DFT results

compound	system	functional	remark	EB(Ta 4f7/2) (EF = 0, calibrated to one experimental line) [eV]	Ta 4f7/2 core-level shift with respect to the substrate line [eV]	initial-state part of BE(Ta 4f7/2) − BE(substrate Ta 4f7/2) [eV]	core-hole screening contribution to the Ta 4f7/2 BE shift relative to the substrate signal [eV]
clean Ta(110) surface	surface Ta atom (bonded to 10 Ta, and to Si of the adsorbate; level with the adsorbate-free surface's top heavy atom) beside the adsorbed product of the step SiH2Cl2 → SiH2Cl* + Cl*, at a coverage of 0.81/nm²	r²SCAN ΔSCF on r²SCAN+rVV10 geometries	its lab check passed, but had no case like this; the product may have lower forms	21.86	0.29	0.37	-0.08